Calculated properties

Within embedded-cluster CASCI(3,5) on r2SCAN orbitals, Rb2LiScF6:Cr³⁺ at 1 GPa is found to have a ⁴T2 absorption of 1.715 eV, a Stokes shift of ⁴T2 of 0.364 eV and an emission energy of 1.351 eV.